First-principles data

| Formula | Space group | System | Theory | Remark | Result | observed |
|---|---|---|---|---|---|---|
| SnGeSe2 | P21/m | sheet, 2 monolayers | HSE06@PBE | - | conduction band minimum below the vacuum level 3.80 eV | - |
| HfO2 | P42/nmc | (100) surface, 7.1 Å film | PBE | doubtful: it includes the strain energy of another functional's geometry | γ_surf 0.98 J/m² | - |
| ScBAl2N4 | P-42m | - | PBEsol | - | volume per atom 10.0 Å3/atom | - |
| CdZn5O6 | R3 | neutral zinc vacancy (V_Zn) (site 3 of 3), relative to the pure elements, supercell of 24 atoms | PBEsol | - | formation enthalpy 5.49 eV | - |
| TaNbP2 | Imm2 | - | PET-MAD-S 1.6 (machine-learned potential) | - | formation energy -1.06 eV/atom | - |
| wurtzite ZnTe | P63mc | (10-10) surface, 7.5 Å film | HSE06@PBE | - | IP 5.75 eV | ZnTe (phase not stated): ionisation energy 5.76 eV (photothreshold) |
| PdGa5 | I4/mcm | neutral palladium vacancy (V_Pd), 24-atom supercell | PBEsol | - | mean outward NN displacement Δr around the defect -0.105 angstrom; largest displacement magnitude among host-lattice atoms 0.146 angstrom | - |
| Sc2GaAlN4 | P3m1 | neutral nitrogen vacancy (V_N) (next to 4 Sc), 32-atom supercell | PBEsol | - | highest spin magnetic moment among all atomic sites 0.134 μ_B | - |
| ScGaAl2O6 | R3 | - | SevenNet-0 (machine-learned potential) | - | formation energy -2.78 eV/atom | - |
| In2AlNSb2 | P3m1 | neutral In vacancy (4-fold site), 24-atom cell, from the pure elements | PBEsol | - | formation enthalpy 0.42 eV | - |
| WVSeS3 | - | sheet | r2SCAN | - | DOS near E_F (about ±0.4 eV) 0.412 states/eV per atom; mixing energy relative to isostructural WVS4 and WVSe4 sheets 3.751 meV/atom | - |
| Zr3N2 | R-3c | - | SCAN | - | DOS near E_F (about ±0.4 eV) 0.434 states/eV per atom | - |
| W2Se3Te | P3m1 | - | PBE+D3(BJ) | - | cell parameter a 3.332 angstrom; length of lattice vector c 13.03 angstrom | - |
| Cd4SSe2Te | P3m1 | indium dopant on a cadmium site (In_Cd) (next to 1 S and 3 Se), 1/16 substitution | PBEsol | - | substitution energy E_sub 0.69 eV | - |
| NaGa4 | I4/mmm | neutral Ga vacancy (4-fold site), 25-atom cell, Ga-rich | PET-OMat-S (machine-learned potential) | - | formation enthalpy 0.89 eV | - |
| ZrTiSi4 | F222 | neutral silicon vacancy (V_Si) (next to 9 Si, 3 Ti and 2 Zr), 36-atom supercell | PBE | - | DOS near E_F (about ±0.4 eV) 0.451 states/eV per atom | - |